r2SCAN predicts that Ni3Sn-type La3Al in P63/mmc has a charge-current spin polarization P_j (majority spin positive) of 0.0 %.
r2SCAN predicts that LuPt₂Si in Pnma has a charge-current spin polarization P_j (majority spin positive) of 0.0 %, a minimum plasma energy ħω_p over all directions of 2.50 eV, a ħω_p (largest principal component) of 3.45 eV, a ρλ figure of merit of 22.5 10⁻¹⁶ Ω m², a ρ × λ (best axis) of 18.6 10⁻¹⁶ Ω m² and a resistivity–mean free path product along the least favorable axis of 35.9 10⁻¹⁶ Ω m².